Q: What does B2GP-PLYP-D3(BJ)//ωB97X-D3(BJ) give for gaseous Ni(Me-amd)2 (name: bis(N,N'-dimethylacetamidinato)nickel) (remark: not checked against measurements; spin-contaminated; an electronic state is unsure; this method's vertical and adiabatic electronic energies are in an impossible order, so at least one is poor)?
A: The adiabatic ionization energy is 6.80 eV.

Task: estimate the B2GP-PLYP-D3(BJ)//ωB97X-D3(BJ) result for gaseous AsMe2(NiPr2) (name: (diisopropylamino)dimethylarsine) (remark: not checked against measurements; the ion is at best metastable).
Answer: adiabatic ionization energy 7.06 eV

Task: estimate the PBE0-D3(BJ)//ωB97X-D3(BJ) result for gaseous Nb(tBu)F4 (name: (tert-butyl)tetrafluoroniobium) (remark: not checked against measurements; the ion is at best metastable).
Answer: adiabatic ionization energy 8.55 eV

Task: estimate the ωB97M-V//ωB97X-D3(BJ) result for gaseous AsCl2(OiPr) (name: dichloro(isopropoxy)arsine) (remark: not checked against measurements; the ion is at best metastable).
Answer: adiabatic ionization energy 9.76 eV

Q: What does r2SCAN-D4//ωB97X-D3(BJ) give for gaseous SeH(NEt2) (name: (diethylamido)hydridoselenium) (remark: not checked against measurements; the ion is at best metastable)?
A: The adiabatic ionization energy is 7.24 eV.

Task: estimate the CCSD(T)//ωB97X-D3(BJ) result for gaseous PdCp(OH) (name: (cyclopentadienyl)(hydroxo)palladium) (remark: not checked against measurements; a ground state's spin is unsure).
Answer: adiabatic ionization energy 7.30 eV, vertical electron affinity 1.43 eV and adiabatic electron affinity 1.90 eV

Q: What does CCSD(T)//ωB97X-D3(BJ) give for gaseous SF5Br (name: bromopentafluorosulfur)?
A: The adiabatic ionization energy is 11.09 eV.

Q: What does ωB97M-V//ωB97X-D3(BJ) give for gaseous Sc(NH2)(NEtMe) (name: amido(ethylmethylamido)scandium) (remark: not checked against measurements)?
A: The adiabatic ionization energy (the cation is rearranged) is 5.22 eV.